| Compound | Case | Functional | Remark | Isotropic ¹¹⁵In hyperfine coupling [MHz] | Principal ¹¹⁵In hyperfine value (smallest in size) [MHz] | Principal ¹¹⁵In hyperfine value (middle in size) [MHz] | Principal ¹¹⁵In hyperfine value (largest in size) [MHz] |
|---|---|---|---|---|---|---|---|
| low-density a-InGaZnO4 model with ρ = 5.24 g·cm⁻³ | In atom (neighbours O at 2.07, 2.09, 2.13, 2.13 and 2.21 Å; nearest metal Ga at 3.03 Å; 2.12 Å from the defect) at an O vacancy (charge +1; the missing O was bonded to 2 In and 2 Zn; nearest metals In at 1.8 Å, In at 2.1 Å, Zn at 2.2 Å, Zn at 2.3 Å and Ga at 3.4 Å) | HSE06 on r2SCAN geometries | not checked against measurements; a learned potential made the glass; this method's Ga and In couplings were 30 to 70% too small in two measured radicals; the isotropic part lacks core polarization; this form is never the stable one in HSE06 | 184 | 155 | 159 | 239 |